DFT results

compound; system; functional; remark; result
platinum-electrode stack, Pt(111)/a-Al₂O₃/Pt(111), with one oxygen vacancy; 2.3 Å from the electrode's outer plane at interface 1, at a site bonded to 2 Al + 1 Pt, 9.9×10¹³ per cm²; DFT-r2SCAN; "one site in one model; only metastable here"; "electron transfer to the electrode from the defect (QTAIM/Bader), number of electrons 1.14; d_min(Al–Pt) across the vacancy 2.72 Å"
an O vacancy in a stack of monoclinic HfO2(010) between Mo(110) electrodes with 5.6 more O per nm²; 1.7 Å from the electrode's outer plane at interface 2, at a site bonded to 2 Hf + 2 Mo, 9.4×10¹³ per cm²; LAK; one site in one model; electron transfer to the electrode from the defect (QTAIM/Bader), number of electrons 0.92
interstitial O in a stack of amorphous ZrO2 between TiN(001) electrodes; 1.9 Å from the electrode's outer plane at interface 1, 8.6×10¹³ per cm²; DFT-PBEsol; "one site in one model; includes another atom's leaving its site"; "electron transfer to the electrode from the defect (QTAIM/Bader), number of electrons -0.12; Q_Bader(O) -1.25 e"
platinum-electrode stack, Pt(111)/a-HfO₂/Pt(111), with one oxygen vacancy; 5.2 Å from the electrode's outer plane at interface 2, in the amorphous HfO2, at a site bonded to 4 Hf, 9.9×10¹³ per cm²; LAK; "one site in one model; run without spin"; electron transfer to the electrode from the defect (QTAIM/Bader), number of electrons 0.92
interstitial H in a stack of amorphous SiO₂ between Mo(110) electrodes with 1.8 more O per nm²; 4.9 Å from the electrode's outer plane at interface 1, in the amorphous SiO2, 8.9×10¹³ per cm²; DFT-HSE06; one site in one model; "electron transfer to the electrode from the defect (QTAIM/Bader), number of electrons -0.25; nearest-neighbor distance of the H atom, to O 0.960 Å; Q_Bader(H) 0.65 e"
O vacancy in a sandwich of amorphous Ta₂O₅ between TiN(001) electrodes; 5.1 Å from the electrode's outer plane at interface 1, in the amorphous Ta2O5, at a site bonded to 3 Ta, 8.6×10¹³ per cm²; LAK; "one site in one model; another charge is nearly as low"; electron transfer to the electrode from the defect (QTAIM/Bader), number of electrons 0.40
vacant O site in a stack of non-crystalline HfO₂ between TiN(111) contacts with 5.2×10¹⁴ more O atoms per cm²; 1.3 Å from the electrode's outer plane at interface 1, at a site bonded to 1 Hf + 3 Ti, 8.6×10¹³ per cm²; LAK; "one site in one model; the defect moves or rebonds away from this site"; electron transfer to the electrode from the defect (QTAIM/Bader), number of electrons 1.35
an O vacancy in a stack of amorphous HfO2 between W(110) electrodes; 1.3 Å from the electrode's outer plane at interface 2, at a site bonded to 1 Hf + 3 W, 8.8×10¹³ per cm²; DFT-PBEsol; one site in one model; electron transfer to the electrode from the defect (QTAIM/Bader), number of electrons 0.98
an O vacancy in a stack of orthorhombic Hf0.5Zr0.5O2 between TiN(111) electrodes with 5.6 more O per nm²; 1.3 Å from the electrode's outer plane at interface 2, at a site bonded to 3 Ti + 1 Zr, 6.3×10¹³ per cm²; DFT-PBEsol; one site in one model; electron transfer to the electrode from the defect (QTAIM/Bader), number of electrons 0.77
Si on Hf's site in a stack of monoclinic HfO2(001) between Ti3AlC(001) electrodes; 2.9 Å from the electrode's outer plane at interface 1, at a site bonded to 6 O, 7.5×10¹³ per cm²; DFT-HSE06; "one site in one model; run without spin"; "electron transfer to the electrode from the defect (QTAIM/Bader), number of electrons 0.10; Q_Bader(Si) 3.29 e"
La on Zr's site in a stack of orthorhombic Hf0.5Zr0.5O2 between W(001) electrodes with 6.0 more O per nm²; 2.7 Å from the electrode's outer plane at interface 1, at a site bonded to 7 O, 7.5×10¹³ per cm²; DFT-r2SCAN; one site in one model; "electron transfer to the electrode from the defect (QTAIM/Bader), number of electrons -0.62; nearest-neighbor distance of the La atom, to O 2.3 Å; Q_Bader(La) 2.09 e"
interstitial N atom in a symmetric Ru(0001)/amorphous HfO₂/Ru(0001) structure; 1.0 Å from the electrode's outer plane at interface 1, 10.5×10¹³ per cm²; DFT-HSE06; "one site in one model; run without spin"; "electron transfer to the electrode from the defect (QTAIM/Bader), number of electrons -1.09; Q_Bader(N) -1.19 e"
an O vacancy in a stack of amorphous Al2O3 between W(110) electrodes; 7.2 Å from the electrode's outer plane at interface 1, in the amorphous Al2O3, at a site bonded to 3 Al, 8.8×10¹³ per cm²; DFT-HSE06; "one site in one model; unstable Bader basins"; electron transfer to the electrode from the defect (QTAIM/Bader), number of electrons 0.02
Ti_Al substitution in the Mo(110)/amorphous Al₂O₃/Mo(110) sandwich containing 6.2 extra O per nm²; 2.3 Å from the electrode's outer plane at interface 1, at a site bonded to 5 O, 8.9×10¹³ per cm²; DFT-PBEsol; "one site in one model; includes another atom's leaving its site"; "electron transfer to the electrode from the defect (QTAIM/Bader), number of electrons 0.25; Q_Bader(Ti) 1.84 e"
N on O's site in a stack of amorphous HfO2 and amorphous SiO2 between TiN(001) electrodes with 1.7 more O per nm²; 2.1 Å from the electrode's outer plane at interface 2 (with the amorphous SiO2), at a site bonded to 1 Si + 1 Ti, 8.6×10¹³ per cm²; DFT-PBEsol; one site in one model; "electron transfer to the electrode from the defect (QTAIM/Bader), number of electrons -0.19; Q_Bader(N) -1.60 e"
H on O's site in a stack of amorphous SiO₂ between TaN(001) electrodes with 4.0 more O per nm²; 2.6 Å from the electrode's outer plane at interface 1, at a site bonded to 1 Si + 1 Ta, 8.0×10¹³ per cm²; DFT-PBEsol; one site in one model; "electron transfer to the electrode from the defect (QTAIM/Bader), number of electrons 0.53; Q_Bader(H) -0.66 e"
O vacancy in an W(110)–a-SiO₂–W(110) sandwich containing 1.8 surplus O atoms per nm²; 1.7 Å from the electrode's outer plane at interface 2, at a site bonded to 1 Si + 2 W, 8.8×10¹³ per cm²; DFT-HSE06; one site in one model; electron transfer to the electrode from the defect (QTAIM/Bader), number of electrons 0.51
V_O in a stack of (001) m-HfO₂ between (001) TaN electrodes; 2.0 Å from the electrode's outer plane at interface 1, at a site bonded to 2 Hf + 1 Ta, 7.5×10¹³ per cm²; DFT-r2SCAN; "one site in one model; the defect moves or rebonds away from this site"; "electron transfer to the electrode from the defect (QTAIM/Bader), number of electrons 1.25; shortest distance across the vacancy, Hf-Hf 3.18 Å"
interstitial B in a stack of amorphous SiO2 between Ru(0001) electrodes with 1.1 more O per nm²; 1.4 Å from the electrode's outer plane at interface 1, 10.5×10¹³ per cm²; DFT-r2SCAN; one site in one model; "electron transfer to the electrode from the defect (QTAIM/Bader), number of electrons 0.55; nearest-neighbor distance of the B atom, to O 1.36 Å; Q_Bader(B) 0.83 e"
vacant O site in a stack of non-crystalline Al₂O₃ between TaN(001) contacts with 4.8×10¹⁴ more O atoms per cm²; 5.7 Å from the electrode's outer plane at interface 2, in the amorphous Al2O3, at a site bonded to 3 Al, 8.0×10¹³ per cm²; DFT-r2SCAN; "one site in one model; unstable Bader basins"; electron transfer to the electrode from the defect (QTAIM/Bader), number of electrons -0.01
Si on Al's site in a stack of amorphous Al2O3 between TiN(001) electrodes; 3.0 Å from the electrode's outer plane at interface 1, at a site bonded to 4 O, 8.6×10¹³ per cm²; LAK; one site in one model; "electron transfer to the electrode from the defect (QTAIM/Bader), number of electrons -0.71; Q_Bader(Si) 1.81 e"